According to DFT (r2SCAN), Ni3CrTh8Si2O14 (Amm2) has a density of 9.44 g/cm^3, a formation energy with respect to competing phases of 71 meV per atom, an atomization energy per atom of 7.31 eV atom⁻¹ and a density of states at the Fermi level of 0.12 per eV per atom.
At the hybrid DFT (HSE06) level, NaMn3CrSe5 (Ama2) shows a calculated smallest direct gap of 1.34 eV.
At the DFT (r2SCAN) level, MnAlSi (P4/nmm, #129) shows a ΔE$_f$ of -0.28 eV atom⁻¹.
According to DFT (r2SCAN), U7N12 (R-3) has a net magnetic moment μ of 0.32 Bohr magnetons per atom.
According to DFT (r2SCAN), BaNi$_2$O$_2$ (I4$_1$/amd, #141) has a bulk modulus K of 81 GPa.
At the r2SCAN+rVV10 level, indium sulphide (Fddd, #70) shows a density of 4.78 g/cm^3 and an atomization energy per atom of 3.65 eV atom⁻¹. Experimentally, In2S3 (I41/amd) has a cohesive energy of 3.45 eV per atom (heats of formation). Experimentally, In2S3 (β, I41/amd) has a density of 4.63 g/cm³ (300 K).
At the r2SCAN+rVV10 level, FeSnAs (Pmn2$_1$, #31) shows a maximum local magnetic moment of 2.07 Bohr magnetons, a μ_0M_s of 0.00 T, a magnitude of the spin polarization at the Fermi level of 0.00 % and an E(lowest non-FM order) − E(FM) of -94 meV per magnetic atom.
At the r2SCAN+U level, CaTi2O4 (Pnma) shows a density of 4.28 g/cm^3 and a formation energy with respect to competing phases of 15 meV per atom.